Calculations on Pt3SrC [P4mm] with PBEsol yield an elastic stiffness constant C33 of 252.0 GPa, an elastic stiffness constant C44 of 49.01 GPa, a Γ-point frequency of the computational cell's topmost phonon branch of 566.0 cm^-1, a ν_H of 0.348, a longitudinal wave speed c_L in a polycrystal of 4.117 km s⁻¹ and a transverse elastic wave velocity in the polycrystal of 1.988 km s⁻¹. With r2SCAN, we obtain for CoFeTa4 [I422] a density of states within about 0.4 eV of the Fermi energy of 0.977 states/eV per atom. With optB88-vdW, we obtain for PtPdYb2Sb2 [P-4m2] (1 + 1 superlattice) a density of states within about 0.4 eV of the Fermi energy of 0.699 states/eV per atom. Calculations on Ga2AuAgS4 [I-4] (1 + 1 superlattice) with r2SCAN yield a cell volume per atom of 21.3 Å³/atom. Calculations on InAu2Zr3 [P4/mmm] with PBEsol yield a density of states within about 0.4 eV of the Fermi energy of 0.872 states/eV per atom. Calculations on Mo2B3 [Cmcm] with MACE-MPA-0 (machine-learned potential) yield a bulk modulus B of 332 GPa. Calculations on ZrHfSc2N4 [P4/mmm] (1 + 1 superlattice) with HSE06 yield a density of states within about 0.4 eV of the Fermi energy of 0.174 states/eV per atom. Calculations on ZrTiMo2Mg2C2 [P3m1] (2 + 2 superlattice) with HSE12 yield a density of states within about 0.4 eV of the Fermi energy of 0.462 states/eV per atom. With r2SCAN, we obtain for ordered Mo0.5W0.5Cr5 [Pmmm] (1 + 1 superlattice) an average distance d_avg from W to the 8 nearest atoms of 2.536 Å. With r2SCAN, we obtain for Ni3Mo [P4/mmm] (remark: doubtful) an enthalpy of formation of 0.05 eV per atom. Calculations on YSiGe [P6/mmm] (1 + 1 superlattice) with PET-OMAD-S (machine-learned potential) yield a cell volume per atom of 19.8 Å³/atom. Calculations on WCrB8 [Pmn2_1] (2 + 2 superlattice) with rMGGAC yield a calculated E_g of 0.00 eV. Calculations on Cu2SnIn [P-3m1] (2 + 2 superlattice) with PET-OMAD-S (machine-learned potential) yield a cell volume per atom of 18.2 Å³/atom. Calculations on RuCo3Y2Si2Ge2 [Pm] (2 + 2 superlattice) with PBEsol yield a cell volume per atom of 15.3 Å³/atom. With r²SCAN+SOC, we obtain for PtIrCaGe2 [P4/nmm] a calculated E_g of 0.00 eV. As measured, SnAu (P63/mmc) has a Poisson's ratio of 0.3 (δ, polycrystal, resonance). Calculations on δ-SnAu with PET-OMAD-S (machine-learned potential) yield an elastic stiffness constant C44 of 26.37 GPa, a ν_H of 0.362, a longitudinal wave speed c_L in a polycrystal of 3.194 km s⁻¹, a transverse elastic wave velocity in the polycrystal of 1.486 km s⁻¹ and an elastic Debye temperature θ_D of 176.5 K.